Cr3Si-type Nb3Pt, Y at the Pt position, substituted fraction x = 1/8
functional: r²SCAN-L
remark: doubtful: it includes the strain energy of another functional's geometry
substitution energy: 3.4 eV

Zr5SnGe2 (zirconium tin germanide) (Fmmm), Ga at the Sn position, substituted fraction x = 1/4
functional: HSE
substitution energy: 0.5 eV

intermetallic Y2Pd5Cu5 (Pmmm), Zr at the Y position (18-fold site), substituted fraction x = 1/4
functional: PET-MAD-S 1.6 (machine-learned potential)
substitution energy: 1.2 eV

SrHOBr (C2/m), F at the O position, substituted fraction x = 1/8
functional: SevenNet-0 (machine-learned potential)
substitution energy: 0.6 eV

Ba2Mg4Sn3Sb (barium magnesium tin antimonide) (P-4m2), Bi at the Sb position, substituted fraction x = 1/4
functional: PET-MAD-S 1.6 (machine-learned potential)
substitution energy: 0.3 eV

Ca2Al2O5 (Ima2), Na substituting for Ca, 1 in 8
functional: r²SCAN+D3(BJ)-ATM
substitution energy: 4.7 eV

ordered Mg0.625Zn0.375 (P63/mcm), Au at the Mg position (8-fold site), substituted fraction x = 1/20
functional: r²SCAN
substitution energy: -0.9 eV

ZrPd3Ge2 (Pmc21), Na substituting for Zr, 1 in 4
functional: GGA-PBEsol
substitution energy: 1.7 eV

ordered TaVGe0.5Si0.5 (P4mm), In at the Ge position, substituted fraction x = 1/4
functional: PET-OMAD-S (machine-learned potential)
substitution energy: 2.4 eV

ζ-Cu10Sn3 (P63/m), Li at the Cu position (site 1 of 4), substituted fraction x = 1/20
functional: HSE
substitution energy: -0.7 eV

InAu5Sb2 (indium gold antimonide) (P21/m), Cd at the In position, substituted fraction x = 1/4
functional: GGA-PBEsol
substitution energy: 0.2 eV

Sc2Te3 (scandium telluride) (P-1), Zr at the Sc position (site 2 of 5), substituted fraction x = 1/16
functional: GGA-PBEsol
substitution energy: 0.9 eV

LaAlTe2 (Pm), P substituting for Te (next to 1 Al), 1 in 12
functional: HSE
substitution energy: 1.0 eV

Mo3VSeTe7 (P3m1), I substituting for Te (site 6 of 7), 1 in 21
functional: TM
remark: doubtful: it includes the strain energy of another functional's geometry
substitution energy: -0.1 eV

tetragonal PbTiO3 (P4mm), Sc substituting for Pb, 1 in 8
functional: GGA-PBEsol
remark: doubtful
substitution energy: -3.7 eV

intermetallic CoAuIn3 (P3m1), Pb at the In position (9-fold site), substituted fraction x = 1/18
functional: BLYP
remark: doubtful: it includes the strain energy of another functional's geometry
substitution energy: 0.7 eV

MgVO3 (Cmcm), Ge substituting for Mg, 1 in 8
functional: r²SCAN+D3(BJ)-ATM
remark: doubtful: it includes the strain energy of another functional's geometry
substitution energy: 4.9 eV

ZnSbI (C2/c), Ag at the Zn position, substituted fraction x = 1/10
functional: PET-MAD-S 1.6+D3(BJ) (machine-learned potential)
substitution energy: 0.7 eV

TiNb2Ga4 (I4/mmm), W substituting for Ti, 1 in 4
functional: r²SCAN
substitution energy: 2.7 eV

Ru5Rh2Al7 (P2/m), Fe substituting for Rh, 1 in 4
functional: MACE-MPA-0 (machine-learned potential)
substitution energy: 1.7 eV

Sc2S3 (Fddd), As substituting for S (site 1 of 2), 1 in 24
functional: MACE-MPA-0 (machine-learned potential)
substitution energy: 2.4 eV

intermetallic CaAg2In2 (Fmmm), Ga at the In position (5-fold site), substituted fraction x = 1/12
functional: DFT-LDA
remark: doubtful: it includes the strain energy of another functional's geometry
substitution energy: -0.2 eV

Nb4ZnAlC2 (P-6m2), P substituting for C, 1 in 8
functional: r²SCAN
substitution energy: 1.5 eV

intermetallic HfPd4Al3 (R-3m), Ta at the Hf position, substituted fraction x = 1/4
functional: rev-vdW-DF2
remark: doubtful: it includes the strain energy of another functional's geometry
substitution energy: 1.6 eV

ordered Rb0.5K0.5AuS (Amm2), P at the S position (6-fold site), substituted fraction x = 1/8
functional: HSE
substitution energy: 1.7 eV

ordered In0.25Ga0.75As0.625Sb0.375 (P3m1), Ge at the As position (site 3 of 5), substituted fraction x = 1/15
functional: PET-OMat-S (machine-learned potential)
substitution energy: 0.8 eV

ordered In0.875Al0.125Sb (P1), Mg at the In position (site 7 of 7), substituted fraction x = 1/14
functional: SevenNet-0+D3(BJ) (machine-learned potential)
substitution energy: -0.5 eV

L12 TiAl3 (Pm-3m), Pd at the Ti position, substituted fraction x = 1/8
functional: DFT-LDA
remark: doubtful: it includes the strain energy of another functional's geometry
substitution energy: 0.4 eV

intermetallic Ba8Pd3Cu (R-3m), In at the Pd position, substituted fraction x = 1/6
functional: PET-OMat-S (machine-learned potential)
substitution energy: 1.0 eV

Ca2Ni3GaSi4 (calcium nickel gallium silicide) (C222), Ag at the Ni position (4-fold site), substituted fraction x = 1/9
functional: GGA-PBEsol
remark: doubtful: it relaxed to a cell whose proportions differ from the given one's by over 8%
substitution energy: 0.6 eV

TaSe2, Sb substituting for Ta in a sheet, 1 in 12
functional: r²SCAN
substitution energy: 2.8 eV

TlHgAsS3 (Cmce), Ga substituting for Hg, 1 in 4
functional: GGA-PBEsol
substitution energy: -0.5 eV